Compound & System & Functional & Remark & Result \\
\hline
H-elimination step cyclo[CH2CH2CH2CH2CH2CH2]* → cyclo[CH2CH2CH2CH2CH2CH]* + H* on an Rh(100) slab & - & r2SCAN+rVV10//rev-vdW-DF2 & the same calculation in rev-vdW-DF2 missed its lab check & reaction barrier measured from the adsorbed reactant 0.40 eV; E_TS relative to the gas-phase reactant -0.53 eV \\
the reaction Mo((CH3)3CN)2(N(CH3)2)2* → Mo((CH3)3CN)2(N(CH3)2)* + N(CH3)2* on Mo(321) precovered with 5.4 Si per nm² & 1.67 nm² cell & rev-vdW-DF2 & this method missed its lab check on clean surfaces' barriers & reaction barrier measured from the adsorbed reactant 0.08 eV; E_TS relative to the gas-phase reactant -2.81 eV; ΔΔE_TS (covered − clean, each vs. gas phase) 1.62 eV \\
the reaction N2H4* → 2 NH2* on Ir(111) precovered with 2.5 Me-amd per nm² & 1.61 nm² cell, Me-amd: N,N'-dimethylacetamidinate & optB88-vdW//rev-vdW-DF2 & the same calculation in rev-vdW-DF2 missed its lab check on clean surfaces' barriers & reaction barrier measured from the adsorbed reactant 0.41 eV; reverse activation barrier from the separately adsorbed products 1.32 eV \\